Computed values

formula  space group  case  method  remark  result
beta-Ga<sub>2</sub>O<sub>3</sub>  C2/m  complex formed by a Ca dopant on a Ga site and a Li dopant on a Ga site, charge 0, spin 1/2, on the Ga site with 4 O at a mean 1.84 Å and the Ga site with 6 O at a mean 2.00 Å, about C1 symmetry, nucleus: Ga with 4 O at 1.79 to 2.00 Å, 2.77 Å from the atom with the most spin  DD-PBE0 on HSE06 geometries  the isotropic part lacks core polarization  isotropic hf interaction constant a of ⁶⁹Ga -26.9 MHz; axial hyperfine coupling constant b of ⁶⁹Ga (with A∥ = a + 2b) 1.43 MHz
Al7BN8  Cm  Ba on Al's site, an ordered alloy, on the 4b site with 4 N neighbours at a mean 1.90 Å  r2SCAN with HSE06 band edges  an unsure finite-size correction; the host's gap may be too narrow; this method missed its lab check  (3+/2+) CTL above the VBM 0.78 eV; (3+/2+) CTL below the CBM 4.31 eV
O dangling bond (backed by one Si) with Cl in place of the O near the interface of SiO2 on Si(110)  -  z = 5.8 Å into amorphous SiO<sub>2</sub>, with z = 0 at interface 1  HISS  one site in one model; not checked against measurements  ΔE<sub>pass</sub> vs. Cl<sub>2</sub> and O<sub>2</sub> molecules, Fermi level at the Si midgap (exothermic < 0) -0.41 eV
second transition state in the aqueous cleavage of the Si-O bond of SiF3-OZr(OH)3 (a cluster model of a silicate of Zr) by F⁻  -  3 further explicit waters, etchant at 1 mol/L, associative path; at this point: 2 H transfers  B3LYP-D4/C-PCM  -  d(Si–O) for the bond to the leaving group 1.640 Å; imaginary frequency (absolute value) 925 cm⁻¹
amorphous ternary oxide containing gallium and zinc in a mole ratio of 5 to 1  -  Ga atom (neighbours O at 1.83, 1.84, 1.85 and 1.88 Å; nearest metal Ga at 2.96 Å; 2.44 Å from the defect) at interstitial H (charge +1; as a hydroxyl; nearest metals Ga at 2.4 Å, Ga at 2.4 Å, Ga at 2.8 Å, Zn at 2.9 Å and Ga at 3.0 Å)  LAK ΔSCF on r2SCAN geometries  not checked against measurements; a learned potential made the glass; without the cell's charged background, about 0.2 eV higher per unit of positive charge  Ga 2p binding energy relative to the average for gallium in the defect-free film 0.52 eV
GaP  -  complex formed by a Mg dopant on a Ga site and an O dopant on a P site, most stable configuration of each charge state  HSE06  not checked against measurements  (1-/2-) CTL above the VBM 1.84 eV; pressure coefficient of the energy separation from the VBM up to the (-1/-2) level -7 meV/GPa; pressure coefficient of E<sub>C</sub> − ε(-1/-2) -13 meV/GPa
reaction Al(CH3)3* → Al(CH3)2* + CH3* on Al-terminated θ-CuAl2(001) precovered with 3.8 (Cp) per nm²  -  A = 1.83 nm²  harmonic transition-state theory on RPBE//rev-vdW-DF2  the surface itself rearranges; the barrier may be far too high, as the path may not begin at the reactant's lowest pose; the layer rearranges into a higher form than its reference, and a lower one may exist; the search may have missed a lower arrangement of the layer  log10 of the forward rate constant in s⁻¹ at 200 °C -12.3; log10 of the forward rate constant in s⁻¹ at 300 °C -8.2; log10 of the forward rate constant in s⁻¹ at 400 °C -5.3
OH-terminated α-cristobalite SiO<sub>2</sub>(101) bearing 4.9 single Si–OH groups per square nanometer  -  C atom (in a molecule with no bond to the surface; bonded to 3 C and Ir) of intact adsorbed (1,3-cyclohexadiene)(methylcyclopentadienyl)iridium, θ = 0.61 nm⁻²  r2SCAN+rVV10  -  minimum C–C bond length 1.43 Å; maximum C–C bond length 1.49 Å; C–Ir bond length 2.21 Å; vertical offset Δz from the highest non-H atom of the pre-adsorption surface 2.5 Å
HF/HCl-driven Si-O bond-breaking step of Si(OH)<sub>2</sub>-O within the strained SiO<sub>2</sub> model ring Si(OH)<sub>2</sub>O(SiH<sub>2</sub>O)<sub>2</sub>, in water  -  microsolvated by 3 additional H2O, c(preassociated etchant) = 1 mol/L, associative path  PBE0-D3(BJ)/SMD//B3LYP-D4  this method missed its lab check  Gibbs free energy barrier at 25 °C (largest rise from the reactants or any preceding minimum) 63.0 kJ/mol; log10 of the Eyring rate constant per bond (s⁻¹) at 25 °C and 1 M preassociated etchant 1.8
a-In–Ga–Zn–O with cation ratio In:Ga:Zn = 3:2:1  -  In atom (neighbours O at 2.08, 2.11, 2.13 and 2.18 Å; H at 1.84 Å; nearest metal Zn at 3.27 Å; 1.84 Å from the defect) at an O vacancy holding one H (charge -1; as H on metal; the missing O was bonded to 4 In; nearest metals In at 1.9 Å, In at 2.1 Å, In at 2.4 Å, In at 2.9 Å and Ga at 3.5 Å)  HSE06 on r2SCAN geometries  such values missed their lab check, which had only other elements; a learned potential made the glass; it may ionize in a larger cell; metals trap two of the electrons, and in HSE06 such forms are almost never as stable as charge +1  nuclear quadrupole interaction constant C_Q(¹¹⁵In) -62 MHz; EFG asymmetry parameter η 0.47
reaction Ni(acac)2(g) + 16 H2O(g) → Ni(s) + 10 CO2(g) + 23 H2(g)  -  acac: acetylacetonate  ωB97M(2) with measured sublimation enthalpies  the same calculation in ωB97M-V missed its lab check  reaction enthalpy at 298 K 7.34 eV
hydroxylated α-Al<sub>2</sub>O<sub>3</sub>(0001) (15.3 bridging OH nm⁻²)  -  reaction O-AlMeCl* + H2O2 → O-AlCl(OMe)* + H2O (oxidant's insertion; following O-H* + AlMe2Cl → O-AlMeCl* + CH4; the grafted Al is bonded to one O and two OH of the surface), simulation cell of area 1.37 nm²  transition-state theory on HSE06-D3(BJ)//r2SCAN+rVV10  not checked against measurements; a structure isn't fully relaxed  log10 of the rate constant (s⁻¹) for reaction from the adsorbed state at 300 °C 4.6; log10 of the rate constant (s⁻¹) for reaction from the adsorbed state at 400 °C 5.9